First-principles data

SCAN+rVV10 gives Ag7 Pb1 (Fm-3m) a volume of 18.1 Å³ per atom. DFT-r2SCAN predicts that Nb2PbC (P63/mmc) has a volume of 16.7 Å³ per atom. optB88-vdW predicts that Al1 Mo2 Ti3 (P4/mmm) has a volume of 16.2 Å³ per atom. DFT-r2SCAN gives Pt1 Ru1 (R-3m) a volume of 14.4 Å³ per atom.